Computed values

- Au3 Ge4 Ir1 Sr2 (P-4m2, tetragonal): r²SCAN field gradient Vzz (Sr) -1.15 ×10²¹ V/m², field gradient's asymmetry (Sr) 0.41, quadrupole coupling size (Sr) 8.50 MHz, highest NQR line (Sr) 1.40 MHz
- Cl5 Mo1 (P-1, triclinic): r²SCAN+U+rVV10 field gradient Vzz (Mo) 4.15 ×10²¹ V/m², field gradient's asymmetry (Mo) 0.39, quadrupole coupling size (Mo) 2.21 MHz, highest NQR line (Mo) 0.644 MHz
- Al1 P2 Ti6 (P-62m, hexagonal): r²SCAN field gradient Vzz (Al) -0.60 ×10²¹ V/m², field gradient's asymmetry (Al) 0.00, quadrupole coupling size (Al) 2.12 MHz, highest NQR line (Al) 0.636 MHz, field gradient Vzz (P) 1.89 ×10²¹ V/m², field gradient's asymmetry (P) 0.00
- As1 Na4 Sb3 Se8 (R-3m, rhombohedral): r²SCAN+rVV10 field gradient Vzz (Sb) 1.43 ×10²¹ V/m², field gradient's asymmetry (Sb) 0.66, quadrupole coupling size (Sb) 18.7 MHz, highest NQR line (Sb) 5.24 MHz, field gradient Vzz (As) 0.51 ×10²¹ V/m², field gradient's asymmetry (As) 0.00
- In1 Pd4 Sr1 (F-43m, cubic): r²SCAN field gradient Vzz (Sr) 0.00 ×10²¹ V/m², field gradient Vzz (Pd) -7.32 ×10²¹ V/m², field gradient's asymmetry (Pd) 0.00, quadrupole coupling size (Pd) 117 MHz, highest NQR line (Pd) 35.1 MHz, field gradient Vzz (In) 0.00 ×10²¹ V/m²
- Mg1 Rh6 Si4 (P-6m2, hexagonal): r²SCAN field gradient Vzz (Mg) -0.57 ×10²¹ V/m², field gradient's asymmetry (Mg) 0.00, quadrupole coupling size (Mg) 2.74 MHz, highest NQR line (Mg) 0.821 MHz
- NaAgZrCl6 (P-31c): r²SCAN+rVV10 field gradient Vzz (Na) 0.041 ×10²¹ V/m², field gradient's asymmetry (Na) 0.00, quadrupole coupling size (Na) 0.103 MHz, highest NQR line (Na) 0.052 MHz, field gradient Vzz (Ag) 1.80 ×10²¹ V/m², field gradient's asymmetry (Ag) 0.00
- Co1 O4 Rh1 Zn1 (Imma, orthorhombic): r²SCAN+U field gradient Vzz (Zn) 0.93 ×10²¹ V/m², field gradient's asymmetry (Zn) 0.01, quadrupole coupling size (Zn) 2.76 MHz, highest NQR line (Zn) 0.827 MHz, field gradient Vzz (Co) -1.79 ×10²¹ V/m², field gradient's asymmetry (Co) 0.37
- Fr1 Nb1 Ra1 Se4 (P2_1/m, monoclinic): r²SCAN+rVV10 field gradient Vzz (Fr) 7.28 ×10²¹ V/m², field gradient's asymmetry (Fr) 0.53, field gradient Vzz (Ra) -14.5 ×10²¹ V/m², field gradient's asymmetry (Ra) 0.90, field gradient Vzz (Nb) -3.31 ×10²¹ V/m², field gradient's asymmetry (Nb) 0.37
- Cu1 Pd2 S4 (Fd-3m, cubic): r²SCAN field gradient Vzz (Cu) 0.00 ×10²¹ V/m², field gradient Vzz (S) -0.12 ×10²¹ V/m², field gradient's asymmetry (S) 0.00, quadrupole coupling size (S) 0.200 MHz, highest NQR line (S) 0.100 MHz
- At1 Cs5 Pt2 (I4/mcm, tetragonal): r²SCAN field gradient Vzz (At) -3.72 ×10²¹ V/m², field gradient's asymmetry (At) 0.00
- F6 Mg1 Si1 (P-31c, trigonal): r²SCAN field gradient Vzz (Mg) -0.59 ×10²¹ V/m², field gradient's asymmetry (Mg) 0.00, quadrupole coupling size (Mg) 2.86 MHz, highest NQR line (Mg) 0.857 MHz, field gradient Vzz (Si) -0.17 ×10²¹ V/m², field gradient's asymmetry (Si) 0.00